Calculated properties

1. Ag2MnSnS4 [I-42m], lead dopant on a silver site (Pb_Ag), sublattice concentration 1/8: DFT-PBEsol electronic density of states near the Fermi level (within about 0.4 eV) 0.163 states/eV per atom, spin polarization near the Fermi level -36.27 %, net spin magnetisation per cell 19.02 μ_B, largest local spin magnetic moment μ_spin 3.937 μ_B
2. Mg2GeO4 [Pbam]: r2SCAN+D3(BJ) calculated max. energy gap near EF 4.303 eV, calculated HOMO-LUMO energy gap ΔEHL 4.303 eV; vs observed: Mg2GeO4 (spinel, Fd-3m): optical gap = 5.1 eV (film, spectroscopic ellipsometry)
3. NiAl [P-3m1], neutral antisite aluminum on the nickel sublattice (Al_Ni) (next to 3 Al and 9 Ni), 54-site supercell, μ_Al at the Al-rich limit: DFT-PBEsol energy of formation -1.20 eV
4. α-PbO2-type TiO2(110) surface, 7.0 Å thick layer: DFT-r2SCAN γ_surf 1.00 J/m2; vs observed: TiO2 (rutile, P42/mnm): mean surface energy = 2.2 J/m² (anhydrous surface)
5. Pt7Ag5 [P2/m], neutral Pt-on-Ag antisite (next to 8 Ag and 4 Pt), 24-atom cell: DFT-r2SCAN avg. 1NN radial relaxation around the defect (+ outward, − inward) -0.008 angstrom, largest atomic shift in the host crystal 0.054 angstrom
6. Pt7Cu [Fm-3m], aluminum dopant on a platinum site (Al_Pt) (next to 12 Pt), sublattice concentration 1/28: DFT-HSE06 electronic density of states near the Fermi level (within about 0.4 eV) 0.733 states/eV per atom
7. Ba3Ca [Fm-3m], neutral calcium monovacancy (V_Ca), 32 atoms/cell: HISS electronic density of states near the Fermi level (within about 0.4 eV) 1.316 states/eV per atom
8. NbIr3AlSi [I4/mmm]: MACE-MPA-0 (machine-learned potential) G_Hill 116.1 GPa, Young's modulus E in the Hill approximation 305.8 GPa, max. Γ phonon freq. (computed cell) 400.8 cm^-1, formation energy referenced to the P4/mmm phases of NbIr3Al2 and NbIr3Si2 -8.168 meV/atom, ν_VRH 0.317, longitudinal wave speed cL in a polycrystal 5.535 km s⁻¹